| Compound | Space group | System | Theory | Average electron effective mass me* from G0W0 [m0] |
|---|---|---|---|---|
| tetragonal perovskite BaTiO3 | - | - | G0W0@r2SCAN, with spin-orbit coupling where it matters, averaged at 300 K, over all directions | 0.719 |
| CaSnN2 | No. 33 | - | G0W0@r2SCAN, with spin-orbit coupling where it matters, averaged at 300 K, over all directions | 0.258 |
| orthorhombic La2TiO5 | - | start: HSE06, carriers: electrons | G0W0@HSE06, with spin-orbit coupling where it matters, averaged at 300 K, over all directions | 2.30 |
| AgInGeSe4 | No. 82 | - | G0W0@r2SCAN, with spin-orbit coupling where it matters, averaged at 300 K, over all directions | 0.163 |
| IrSb2 | No. 14 | - | G0W0@r2SCAN, with spin-orbit coupling where it matters, averaged at 300 K, over all directions | 0.893 |
| Ag2HgSnTe3S | No. 8 | - | G0W0@r2SCAN, with spin-orbit coupling where it matters, averaged at 300 K, over all directions | 0.111 |
| La2ZnTi3O10 | No. 119 | - | G0W0@r2SCAN, with spin-orbit coupling where it matters, averaged at 300 K, over all directions | 0.715 |
| Ca2CdP2 | No. 36 | start: r²SCAN, carriers: electrons | G0W0@r2SCAN, with spin-orbit coupling where it matters, averaged at 300 K, over all directions | 0.21 |
| PbPo | No. 225 | - | G0W0@r2SCAN, with spin-orbit coupling where it matters, averaged at 300 K, over all directions | 0.0989 |
| BaSiN2 | No. 64 | - | G0W0@r2SCAN, with spin-orbit coupling where it matters, averaged at 300 K, over all directions | 0.931 |
| BiInTe | No. 55 | start: r²SCAN, carriers: electrons | G0W0@r2SCAN, with spin-orbit coupling where it matters, averaged at 300 K, over all directions | 0.098 |
| Rb3TeSe2 | No. 189 | - | G0W0@r2SCAN, with spin-orbit coupling where it matters, averaged at 300 K, over all directions | 0.232 |